Computed values

AM05 run on cubic AlCuIrTi [F-43m], substitutional Ni impurity at the Ir site, site fraction 1/8 (remark: doubtful: it includes the strain energy of another functional's geometry) finished: substitution energy = 0.68 eV
PBEsol run on A15 AuTa3, substitutional Ge impurity at the Au site, site fraction 1/8 finished: substitution energy = -0.85 eV
r2SCAN run on hexagonal Ni2Ge [P63/mmc], substitutional Bi impurity at the Ge site, site fraction 1/12 finished: substitution energy = 2.28 eV
HSE06 run on NbVCo2Ge2 [Pm], Ni substituting for Co (site 1 of 8), 1 in 16 (remark: doubtful: it includes the strain energy of another functional's geometry) finished: substitution energy = 0.42 eV
BLYP run on monoclinic ordered VW0.5Mo0.5Si4 [P2/m], substitutional Ti impurity at the vanadium site (site 2 of 2), site fraction 1/4 (remark: doubtful: it includes the strain energy of another functional's geometry) finished: substitution energy = -0.07 eV
MS2 run on paratellurite (TeO2), substitutional Ca impurity at the Te site, site fraction 1/8 (remark: doubtful: it includes the strain energy of another functional's geometry) finished: substitution energy = -3.60 eV
GAM run on wurtzite BP [P63mc], Cl substituting for P, 1 in 36 finished: substitution energy = 5.32 eV
PBEsol run on Nb3Ir [Pm-3n], Bi substituting for Ir, 1 in 8 finished: substitution energy = 2.32 eV
PBEsol run on rocksalt TaC [Fm-3m], substitutional Ti impurity at the Ta site, site fraction 1/27 finished: substitution energy = -0.90 eV
PBEsol run on trigonal La3GeS2 [P-3m1], substitutional Bi impurity at the Ge site, site fraction 1/4 finished: substitution energy = -0.22 eV
optPBE-vdW run on monoclinic ordered In0.5Ga0.125Al0.375N [Pm], substitutional Sc impurity at the In site (site 2 of 4), site fraction 1/8 (remark: doubtful: it includes the strain energy of another functional's geometry) finished: substitution energy = -3.63 eV
r2SCAN+rVV10 run on tetradymite-type Bi2Te2Se [R-3m], Re substituting for Bi, 1 in 14 (remark: doubtful) finished: substitution energy = 2.40 eV